Computed values

DFT-PBEsol predicts that perovskite MgGeO3(001) [Pnma, no. 62] (film thickness 7.4 Å) has an electron affinity of 4.85 eV.

DFT-PBE predicts that cementite-type Pd3P(010) (film thickness 7.4 Å) (remark: doubtful: it includes the strain energy of another functional's geometry) has a surface energy of 1.15 J/m2.

HSE06@PBE predicts that rhombohedral Ga2CS [R3m, no. 160] has a calculated band gap of 1.75 eV.

Measurements on TiMgO3 (R-3) find a band gap of 3.7 eV (298 K). DFT-r2SCAN predicts that monoclinic TiMgO3 [C2/m, no. 12] has a calculated widest gap near the Fermi level of 3.269 eV and a calculated gap between filled and empty levels of 3.269 eV.